Simulation summary

Hf0.5Zr0.5O2 (polar orthorhombic Pca2₁) doped with Sr on 9.38% of the cation sublattice and charge-balanced by vacancies on 4.69% of O sites, stress-free, one quasi-random Zr15Hf14Sr3O61 cell by DFT (r2SCAN) (remark: not checked against measurements) -> computed electronic band gap (counting any defect levels) 4.09 eV
the hcp Ti(0001) / bcc W(110) junction, listed from the bottom up, matched at 14:15 surface cells, strained by up to 1%, close-packed rows parallel by DFT (r2SCAN) (remark: this method missed its lab check; an idealized interface) -> Wad of the Ti/W interface with Ti below 5.22 J/m²
cleavage of the Zn–O bond in the Zn(OH)(H2O)2–OIn(OH)2(H2O) cluster (a model of In, Ga, Zn or Sn oxide, e.g. IGZO or ITO) by aqueous OH⁻, 3 further explicit waters, etchant at 1 mol/L, hydrolysis by ωB97M-V/SMD//B3LYP-D4 (remark: this method missed its lab check; includes the metal's uptake of water; the metal may hold too few waters; forms with a further bridge, which can be much lower, were left out) -> Gibbs free energy of association of the separated reactants into the reactant complex at 25 °C -39.8 kJ/mol, Gibbs energy of activation Δ‡G from separated reactants (zinc–oxygen bond cleavage, T = 25 °C) 8.0 kJ/mol, Gibbs energy ΔG of the post-reactive complex relative to the reactants at infinite separation (25 °C) -16.8 kJ/mol
AlN (wurtzite), Sc content 25% of all cation sites, Sc in alternate (0001) layers only, stress-free, Al36Sc12N48 cell, uniform polarization reversal through the layered hexagonal structure by DFT (r2SCAN) (remark: not checked against measurements) -> barrier height for polarization switching 145.1 meV per formula unit, energy difference between the reversed and initial states at fixed dopant positions 0.0 meV per formula unit
tetragonal (P42/nmc) Hf0.5Zr0.5O2 with uncompensated vacancies on 3.12% of the O sites, clamped to the polar phase's (111) plane at -2% biaxial strain, in its own lowest orientation, one quasi-random Hf16Zr16O62 cell by r2SCAN+rVV10 (remark: not checked against measurements; the tetragonal cell is distorted, and is tetragonal only on average; the atoms moved further after the cell was relaxed, which leaves some stress) -> ⟨ε∞⟩ 5.33
cubic AlP (F-43m), Tl_Al at the ISF on the (111) plane, charge 0 by HSE06 on r2SCAN geometries (VASP) (remark: not checked against measurements) -> E_seg at the site nearest the fault plane, negative for binding -0.006 eV, minimum segregation energy among sites near the fault, negative if attractive -0.020 eV
H abstraction from adsorbed 1,3-CHD by the Ni(111) surface to form cyclo[CH2CHCHCHCHCH]* and H*, chd: 1,3-cyclohexadiene by RPBE//rev-vdW-DF2 -> forward activation barrier from the adsorbed reactant 0.30 eV, apparent activation barrier, referenced to the gas-phase reactant 0.18 eV
Si2H6 at the mono-H-terminated Si(111) surface, one H per topmost Si, coverage 0.87 per nm², intact by r2SCAN+rVV10 -> shortest nonbonded distance from Si of the adsorbed species to H of the substrate surface 2.92 angstrom, largest Δd(Si-Si) on adsorption 0.004 angstrom, largest change in Si-H bond length on adsorption 0.001 angstrom